LAK with a full core hole on r2SCAN geometries gives an O atom (neighbours Ga at 1.88 Å (which has 4 O), Ga at 1.95 Å (5 O), Zn at 2.03 Å (4 O), In at 2.14 Å (5 O)) in amorphous form of InGaZnO4 (defect-free, melt-quenched sample 8, broadened by 1 eV, energy scale aligned to the experimental peak of ZnO) (remark: not checked against measurements; a learned potential made the glass) an O K-edge absorption cross section at the 1st of 2 peaks of 1.29 Mb and an O K-edge absorption cross section at the 2nd of 2 peaks of 0.46 Mb.